Calculated properties

Compound	System	Theory	Remark	Result
unsupported (112) nanosheet comprising 8 cationic layers of t-ZrO₂ (P42/nmc)	indexed on a 3.6 × 3.6 × 5.2 Å cell, with 3 NH3 taken up on each face per 37 Å² cell	r²SCAN+rVV10	not checked against measurements; it may have no barrier to the lower form; some molecules are loosely bound and turn easily; sensitive to the arrangement of H; only metastable; the k-mesh can miss a band edge	ionisation energy I (mean of top and bottom faces) 4.94 eV; χ (mean of both faces) 0.86 eV; calculated electronic band gap (counting any surface states) 4.1 eV
a free-standing (110) film of 4 cation layers cut from tetragonal (P42/nmc) HfO2	indexed on a 3.6 × 3.6 × 5.2 Å cell, bare, held to its symmetry	HSE06 on r²SCAN+rVV10 geometries	this method missed its lab check; keeps its phase only while its symmetry is held; the k-mesh can miss a band edge	bulk-referenced ionization potential (average of the two surfaces) 9.09 eV